Simulation summary

At the PBEsol level, a (010)-oriented surface of orthorhombic SrCa₂Te₃ in Immm, #71 (9.6 Å thick layer) shows an electron affinity χ of 2.89 eV. According to PBEsol, a neutral Si vacancy (site 3 of 3) in SnGe8Si3 in Pm (24-atom cell, from the pure elements) has a defect formation enthalpy ΔHf of 2.05 eV. According to PBEsol, Pd substituting for Sn in A15 V3Sn in Pm-3n (1 in 8) has a density of states N(E) averaged over approximately EF ± 0.4 eV of 1.303 states/eV per atom. At the PBEsol+D3(BJ) level, a sheet of trigonal AlGeTe₃ in P3̄1m, #162 (2 ML) shows a calculated VBM–CBM gap of 1.20 eV. According to rVV10, Ga substituting for Sn (next to 6 S) in orthorhombic WSnS₃Se in Pmm2, #25 (Ga doping level: 25%) has a density of states N(E) averaged over approximately EF ± 0.4 eV of 0.381 states/eV per atom. According to PBEsol, a (100)-oriented surface of orthorhombic VNi₅ in Cmmm, #65 (3.5 Å thick layer) has a surface energy σ of 2.77 J m⁻². According to PBEsol, a neutral O vacancy (6-fold site) in trigonal Ba₃SrFe₂O₉ in P3̄m1, #164 (45-atom host supercell) (remark: not the ground state) has a net spin magnetic moment per cell of 16 μB and a maximum local spin moment of 1.984 μB. According to HSE06, tetragonal Ru₂NiCu in P4/mmm, #123 has a calculated VBM–CBM gap of 0.00 eV. According to r2SCAN+SOC, a (110)-oriented surface of tetragonal Nb₅W₃ in P4/mmm, #123 (4.5 Å thick layer) has a surface energy σ of 2.72 J m⁻². According to N12, a neutral Cu vacancy (site 2 of 5) in monoclinic NiCu₇ in P2/m, #10 (32-site supercell, μ_Ni at the Ni-rich limit) (remark: doubtful: it includes the strain energy of another functional's geometry) has a defect formation enthalpy ΔHf of 1.32 eV. At the PBEsol level, Mg substituting for Mn in cubic MnPdCu₄ in F4̄3m, #216 (1 of 4 replaced) shows a substitution energy of -1.14 eV. At the r2SCAN level, a (100)-oriented surface of orthorhombic La₃Pt₃Ni in Imm2, #44 (8.1 Å thick layer) shows a mean distance to the closest neighbouring atom of 2.708 Å, a height difference between the highest and lowest nuclei in the film of 6.716 Å and a minimum nearest-neighbour distance of 2.419 Å. At the PBEsol level, Fe2PtPdSiGe in P4mm shows a density of states N(E) averaged over approximately EF ± 0.4 eV of 0.703 states/eV per atom, a spin polarization P close to the Fermi level of -66.37 % and a maximum local spin moment of 1.846 μB. At the PBEsol level, rhombohedral Ce₃AlC in R3̄m, #166 shows a cell parameter a of 6.869 Å and a lattice constant c of 8.409 Å. At the PBEsol level, neutral Mg on the Y site in tetragonal Mg₄YPt₂ in P4₂/mnm, #136 (28-atom supercell, referenced to the pure elements) shows a defect formation enthalpy ΔHf of 1.16 eV. According to vdW-DF-cx, calcium titanate-type magnesium aluminium oxide has a calculated widest band gap in the vicinity of the Fermi level of 5.393 eV and a calculated energy separation between the highest filled and lowest empty states of 5.393 eV. According to PBEsol, monoclinic AlGaSb₂O₈ in Cm, #8 has a conduction-band effective mass of 0.28 m_0. At the HSE06 level, orthorhombic Sr₃AsSb in Pmmn, #59 shows a conduction-band effective mass of 0.49 m_0. At the LDA level, tetragonal LaAg₂O₄ in I4₁/a, #88 shows a density of states N(E) averaged over approximately EF ± 0.4 eV of 0.478 states/eV per atom. At the HSE06 level, a (010)-oriented surface of orthorhombic Sc₂Ni₂Zn in Immm, #71 (10.2 Å thick layer) shows a calculated VBM–CBM gap of 0.00 eV. At the PBEsol level, monoclinic Hf₃TiV₂Ta₄C₁₀ in Pm, #6 shows a mean atomic volume of 10.8 Å3/atom. At the r2SCAN level, a (110)-oriented surface of cubic TiIrPdCu in F4̄3m, #216 (8.5 Å thick layer) shows a density of states N(E) averaged over approximately EF ± 0.2 eV of 0.474 states/eV per atom. At the HSE06 level, the (010) surface of Ca2CdAs2 in Cmc21 (16.2 Å film) shows an electron affinity χ of 2.42 eV. At the r2SCAN level, Be substituting for Pd in Pd3In in Pm-3m (1 in 24) shows a substitution energy of -0.20 eV. At the PBEsol level, cubic CsRbMnI₆ in F4̄3m, #216 shows a GH of 3.28 GPa, a Hill-averaged Young's modulus of 9.05 GPa, a maximum phonon frequency at Γ (simulation cell) of 209.3 1/cm, a maximum local spin moment of 3.233 μB, an excess enthalpy over a mechanical mixture of Fm3̄m Rb₂MnI₆ and Fm3̄m Cs₂MnI₆ of 0.486 meV/atom and a Poisson's ratio from the Hill-averaged bulk and shear moduli of 0.382. At the HISS level, a neutral Ta vacancy (next to 8 Ta) in tetragonal Ti₂Ta₅Nb in I4/mmm, #139 (32-atom host supercell) shows a density of states N(E) averaged over approximately EF ± 0.4 eV of 1.091 states/eV per atom. At the HSE06 level, tetragonal Pb₅MgSe₃S₃ in P4/mmm, #123 shows a mean atomic volume of 26.9 Å3/atom. At the r2SCAN+D4+SOC level, tetragonal BaAlSiF in P4/nmm, #129 shows a calculated VBM–CBM gap of 0.00 eV. According to PBE0, Sr2Pb2Sb2O in I4mm has a calculated VBM–CBM gap of 1.17 eV. According to PBEsol+DMFT, cubic BaCaRuAlO₆ in F4̄3m, #216 (remark: not the ground state) has a largest long-lived d-shell local moment in the paramagnetic state of 2.273 μB and a largest instantaneous d-shell magnetic moment of 2.602 μB. At the rMS-RPBEl level, monoclinic GdBiO₃ in Cm, #8 (remark: doubtful: it includes the strain energy of another functional's geometry) shows a ΔHf of -2.12 eV atom⁻¹. According to r2SCAN, Ru substituting for Co in trigonal Co₂AlSi₂ in P3̄m1, #164 (1 of 12 replaced) has a density of states N(E) averaged over approximately EF ± 0.4 eV of 0.348 states/eV per atom.